First-principles data

Calculations on In₃GaTe₂Se₂ (P3m1) (biaxially strained by +3% in the (0001) plane, cell otherwise fixed) with PET-OMAD-S+D3(BJ) (machine-learned potential) yield a strain energy per atom of 13.75 meV/atom and a mean in-plane stress σ_∥ (positive = tensile) of 2.375 GPa.
With optB86b-vdW, we obtain for HfZr2N3 (I4/mmm) (+2% biaxial strain in the (100) plane) a strain energy per atom of 14.32 meV/atom and a mean in-plane stress σ_∥ (positive = tensile) of 9.581 GPa.
With CHGNet 0.3.0 (machine-learned potential), we obtain for InGa₃N₄ (Cm) (+1% biaxial strain parallel to (100)) a strain energy per atom of 1.845 meV/atom and a mean in-plane stress σ_∥ (positive = tensile) of 2.310 GPa.
With PBE, we obtain for GaAlO₃ (R3̄) (+1.5% biaxial strain parallel to (0001)) a strain energy per atom of 5.930 meV/atom and a mean in-plane stress σ_∥ (positive = tensile) of 6.921 GPa.
Calculations on rock-salt scandium antimonide (Fm3̄m) (uniaxial strain ∥ [001]: -2%) with SevenNet-0 (machine-learned potential) yield a strain energy per atom of 2.964 meV/atom and a uniaxial stress (tension positive) of -1.917 GPa.
Calculations on Mg₃ZnO₄ (R3̄m) (uniaxial strain ∥ [112̄0]: +0.5%) with rigid-ion Morse (force field) yield a strain energy per atom of 0.191 meV/atom and a uniaxial stress (tension positive) of 1.297 GPa.
Calculations on Ag₂Ni₃Sn₂ (C2/m) (-2.4% biaxial strain parallel to (001)) with MACE-MPA-0 (machine-learned potential) yield a strain energy per atom of 4.346 meV/atom and a mean in-plane stress σ_∥ (positive = tensile) of -1.504 GPa.
With PET-OMat-S (machine-learned potential), we obtain for RhCo2 (C2/m) (-1% uniaxial strain along [010]) a strain energy per atom of 0.807 meV/atom and a uniaxial stress (tension positive) of -2.112 GPa.
With PET-OMAD-S (machine-learned potential), we obtain for K2NiF4-type strontium orthostannate (I4/mmm) (+1% biaxial strain parallel to (100)) a strain energy per atom of 2.445 meV/atom and a mean in-plane stress σ_∥ (positive = tensile) of 2.612 GPa.
With PET-OMAD-S (machine-learned potential), we obtain for Ti₂NbCN₂ (Amm2) (biaxially strained by +1% in the (100) plane, cell otherwise fixed) a strain energy per atom of 4.053 meV/atom and a mean in-plane stress σ_∥ (positive = tensile) of 6.358 GPa.
With PET-OMAD-S (machine-learned potential), we obtain for rock-salt tantalum carbide (uniaxial strain ∥ [111]: -1.5%) a strain energy per atom of 2.339 meV/atom and a uniaxial stress (tension positive) of -4.394 GPa.
With rev-vdW-DF2, we obtain for WMoTe₄ (P6̄m2) (-3% biaxial strain parallel to (0001)) (remark: doubtful) a strain energy per atom of 23.49 meV/atom.